r2SCAN run on Mn2CoZn in P4mm, No. 99 finished: interband ε2 (3 eV) = 22, interband ε2 (5 eV) = 7.9
r2SCAN run on SrCa2Pd2Pt7 in R-3m, No. 166 finished: interband ε2 (0.5 eV) = 67, interband ε2 (0.75 eV) = 44, interband ε2 (1 eV) = 54, interband ε2 (1.25 eV) = 35, interband ε2 (1.5 eV) = 33, interband ε2 (2 eV) = 24
r²SCAN+rVV10 run on YScSbTe in R3m, No. 160 finished: interband ε2 (0.5 eV) = 4.5, interband ε2 (0.75 eV) = 13, interband ε2 (1 eV) = 14, interband ε2 (1.25 eV) = 13, interband ε2 (1.5 eV) = 7.9, interband ε2 (2 eV) = 8.8
r2SCAN run on AlB2-type MnB2 finished: interband ε2 (0.5 eV) = 64, interband ε2 (0.75 eV) = 48, interband ε2 (1 eV) = 36, interband ε2 (1.25 eV) = 29, interband ε2 (1.5 eV) = 24, interband ε2 (2 eV) = 16
r2SCAN run on Ba2Au4Ga3Ge in P-4m2, No. 115 finished: interband ε2 (0.5 eV) = 77, interband ε2 (0.75 eV) = 46, interband ε2 (1 eV) = 38, interband ε2 (1.25 eV) = 32, interband ε2 (1.5 eV) = 25, interband ε2 (2 eV) = 22
r2SCAN run on TiAg3Zn12 in P4/mmm, No. 123 finished: interband ε2 (3 eV) = 9.6, interband ε2 (5 eV) = 4.0
r2SCAN run on Y2NiPd3Al4 in P-4m2, No. 115 finished: interband ε2 (3 eV) = 5.6, interband ε2 (5 eV) = 6.8
r2SCAN run on Nb6WMo in Amm2 finished: interband ε2 (0.5 eV) = 65, interband ε2 (0.75 eV) = 23, interband ε2 (1 eV) = 17, interband ε2 (1.25 eV) = 18, interband ε2 (1.5 eV) = 20, interband ε2 (2 eV) = 21
r²SCAN+rVV10 run on NaCl-type YbTe finished: interband ε2 (3 eV) = 2.6, interband ε2 (5 eV) = 9.0
r2SCAN run on LaPt2Si in Cmcm, No. 63 finished: interband ε2 (0.5 eV) = 59, interband ε2 (0.75 eV) = 35, interband ε2 (1 eV) = 22, interband ε2 (1.25 eV) = 17, interband ε2 (1.5 eV) = 12, interband ε2 (2 eV) = 13
r2SCAN run on BaPdIn2Sn in I4mm, No. 107 finished: interband ε2 (0.5 eV) = 27, interband ε2 (0.75 eV) = 17, interband ε2 (1 eV) = 18, interband ε2 (1.25 eV) = 19, interband ε2 (1.5 eV) = 20, interband ε2 (2 eV) = 21
r2SCAN run on Sc4Sb3P in Cmmm finished: interband ε2 (0.5 eV) = 7.5, interband ε2 (0.75 eV) = 7.0, interband ε2 (1 eV) = 14, interband ε2 (1.25 eV) = 17, interband ε2 (1.5 eV) = 16, interband ε2 (2 eV) = 12
r2SCAN run on Mn6RuPt in P4/mmm finished: interband ε2 (0.5 eV) = 27, interband ε2 (0.75 eV) = 26, interband ε2 (1 eV) = 26, interband ε2 (1.25 eV) = 36, interband ε2 (1.5 eV) = 38, interband ε2 (2 eV) = 29
r2SCAN run on Dy2CoGa8 in P4/mmm finished: interband ε2 (0.5 eV) = 41, interband ε2 (0.75 eV) = 33, interband ε2 (1 eV) = 42, interband ε2 (1.25 eV) = 38, interband ε2 (1.5 eV) = 34, interband ε2 (2 eV) = 32
r2SCAN run on Zr2Fe3Ir in R-3m, No. 166 finished: interband ε2 (3 eV) = 18, interband ε2 (5 eV) = 10
r2SCAN run on La2Cu3Zn in Fmmm finished: interband ε2 (3 eV) = 8.5, interband ε2 (5 eV) = 5.2
r2SCAN run on Nb4C3 in R3m, No. 160 finished: interband ε2 (0.5 eV) = 80, interband ε2 (0.75 eV) = 51, interband ε2 (1 eV) = 39, interband ε2 (1.25 eV) = 36, interband ε2 (1.5 eV) = 36, interband ε2 (2 eV) = 23
r2SCAN run on Ti2MoAu in P4/mmm, No. 123 finished: interband ε2 (0.5 eV) = 61, interband ε2 (0.75 eV) = 33, interband ε2 (1 eV) = 30, interband ε2 (1.25 eV) = 26, interband ε2 (1.5 eV) = 23, interband ε2 (2 eV) = 32
r2SCAN run on Ti3GeN in Cmcm finished: interband ε2 (3 eV) = 15, interband ε2 (5 eV) = 10
r2SCAN run on Fe2Co in P-3m1, No. 164 finished: interband ε2 (3 eV) = 16, interband ε2 (5 eV) = 5.5
r2SCAN run on Ni5Pd3 in P4/mmm finished: interband ε2 (0.5 eV) = 107, interband ε2 (0.75 eV) = 54, interband ε2 (1 eV) = 42, interband ε2 (1.25 eV) = 36, interband ε2 (1.5 eV) = 27, interband ε2 (2 eV) = 18
r2SCAN run on CaYNi in Cmcm, No. 63 finished: interband ε2 (0.5 eV) = 74, interband ε2 (0.75 eV) = 44, interband ε2 (1 eV) = 26, interband ε2 (1.25 eV) = 25, interband ε2 (1.5 eV) = 17, interband ε2 (2 eV) = 14
r2SCAN run on CaLa2Rh2 in P4/mbm, No. 127 finished: interband ε2 (3 eV) = 14, interband ε2 (5 eV) = 4.8
r²SCAN+rVV10 run on BaSrAuAl in R3m finished: interband ε2 (3 eV) = 2.2, interband ε2 (5 eV) = 3.7
r2SCAN run on NdCu4P2 in Pnnm, No. 58 finished: interband ε2 (0.5 eV) = 35, interband ε2 (0.75 eV) = 37, interband ε2 (1 eV) = 30, interband ε2 (1.25 eV) = 23, interband ε2 (1.5 eV) = 21, interband ε2 (2 eV) = 19
r2SCAN run on Ca2Pd4SnGe3 in P-4m2 finished: interband ε2 (0.5 eV) = 56, interband ε2 (0.75 eV) = 57, interband ε2 (1 eV) = 41, interband ε2 (1.25 eV) = 31, interband ε2 (1.5 eV) = 19, interband ε2 (2 eV) = 10
r2SCAN run on Rb2AgPbF6 in Fm-3m finished: interband ε2 (3 eV) = 0.00, interband ε2 (5 eV) = 0.47
r2SCAN run on Sc2NiAg in P4/mmm, No. 123 finished: interband ε2 (3 eV) = 10, interband ε2 (5 eV) = 5.7
r2SCAN run on Cu5Ga3 in Cmmm, No. 65 finished: interband ε2 (3 eV) = 8.6, interband ε2 (5 eV) = 8.6
r2SCAN run on Ni5AlSi2 in Pbam, No. 55 finished: interband ε2 (3 eV) = 8.0, interband ε2 (5 eV) = 11
r2SCAN run on VFe3Ni4 in I4/mmm finished: interband ε2 (3 eV) = 21, interband ε2 (5 eV) = 5.8
r2SCAN run on Pd3PtB2 in Pm, No. 6 finished: interband ε2 (3 eV) = 12, interband ε2 (5 eV) = 11